Calculations on AgAu$_2$Cl$_9$K$_3$ (P$\bar{3}$m1, trigonal) with r²SCAN+rVV10 yield a n(Cl 3p) per atom summed over filled states of 5.5 and an E$_F$-referenced center of mass of the occupied Cl 3p partial DOS of -3.07 eV.
Calculations on Al$_2$GaNi$_5$ (Cmmm, orthorhombic) with r²SCAN yield a mean Bader atomic volume of nickel of 13.6 Å³, a mean Bader atomic volume of gallium of 12.1 Å³ and a mean Bader atomic volume of aluminum of 5.4 Å³.